1. NiPdO3 (R-3): r²SCAN+U B/G ratio 2.37, longitudinal sound velocity vL 6.75 km s⁻¹, shear wave velocity 3.51 km s⁻¹, average sound velocity 3.93 km s⁻¹, Debye characteristic temperature 537 K, amorphous limit of the lattice thermal conductivity 1.6 W/m·K